First-principles data

formula & space group & theory & Drude plasma energy [eV] & rms electron speed at EF [×10⁶ m/s] & spin-summed density of states at the Fermi energy [per eV per atom] & total e–ph coupling constant & transport EPC parameter & phonon energy ħω where cumulative λtr(ω) reaches λtr/2 [meV] \\
\hline
rhombohedral V2WMo2 & No. 166 & PBEsol with spin–orbit coupling & 6.1 & 0.60 & 0.58 & 0.25 & 0.25 & 28 \\